First-principles data

Bi1 Br1 Ca4 Te2(100) [I4/mmm], slab thickness = 6.3 Å | GAM (remark: doubtful: it includes the strain energy of another functional's geometry) | γ_surf: 0.21 J/m²
ordered Ga₀.₅Al₀.₅N(100) [Pca2₁], slab thickness = 8.2 Å | GGA-PBEsol | γ_surf: 2.03 J/m²
As2 Mg2 Sr1(101̄1) [P3̄m1], slab thickness = 6.8 Å | rSCAN (remark: doubtful: it includes the strain energy of another functional's geometry) | γ_surf: 0.54 J/m²
zircon-type scandium orthoarsenate(110), slab thickness = 7.1 Å | r²SCAN | γ_surf: 0.98 J/m²
PbSnSTe [P21/m], (010) surface, 6.5 Å film | LDA (remark: doubtful: it includes the strain energy of another functional's geometry) | γ_surf: 0.46 J/m²
Al1 Co2 W1(110) [P4/mmm], slab thickness = 9.6 Å | EAM (force field) | γ_surf: 1.95 J/m²
Au1 Bi1(010) [Fddd], slab thickness = 9.1 Å | r2SCAN+SOC (remark: doubtful: it includes the strain energy of another functional's geometry) | γ_surf: 0.50 J/m²
ZrS2 [P21/m], (100) surface, 9.6 Å film | GGA-PBEsol | γ_surf: 0.27 J/m²
Ga1 In1 Te1(112̄0) [P3m1], slab thickness = 4.2 Å | r²SCAN | γ_surf: 0.27 J/m²
scheelite-type LuVO4 [I41/a], (101) surface, 4.5 Å film | r2SCAN+rVV10 | γ_surf: 1.02 J/m²
Ir3 Ni1(110) [P4/mmm], slab thickness = 3.8 Å | PET-OMat-S (machine-learned potential) | γ_surf: 2.66 J/m²
Cu2HgSiSSe3 [Cm], (010) surface, 8.0 Å film | PBEsol+U (remark: doubtful: it includes the strain energy of another functional's geometry) | γ_surf: 0.47 J/m²